15R-ZnS (space group R3m) (started as R3m (form 2)) was studied in r2SCAN+rVV10 (remark: doubtful: it includes the strain energy of another functional's geometry), where its formation energy equals -1.01 eV/atom. Measurements on ZnS (phase not stated) find a formation enthalpy of -202.9 kJ/mol (298 K).

Within PET-OMat-S (machine-learned potential), hexagonal LaRh6Sn4Y (space group P6/mmm) is found to have a formation energy of -0.60 eV/atom.